{"compound": "FeSrB(100)", "space_group": "P4/nmm, #129", "system": "3.7 Å slab", "method": "r2SCAN meta-GGA", "remark": "doubtful: it includes the strain energy of another functional's geometry", "surface energy [J/m2]": 1.39}
{"compound": "marcasite-type OsTe2(010)", "system": "16.0 Å slab", "method": "N12", "surface energy [J/m2]": 1.08}
{"compound": "Cs2S", "space_group": "Pnma, #62", "system": "neutral Cs vacancy (4-fold site), 48 atoms/cell", "method": "EV93", "calculated widest gap near the Fermi level [eV]": 2.921, "calculated gap between filled and empty levels [eV]": 0.000}
{"compound": "ZnInAsSe", "space_group": "R3m", "system": "(11-20) surface, 4.2 Å film", "method": "r2SCAN meta-GGA", "electron affinity [eV]": 3.39}